compound  space group  system  theory  enthalpy of formation [eV atom⁻¹]
LaYSnSe5  Pbam  no spin  r2SCAN+rVV10  -1.6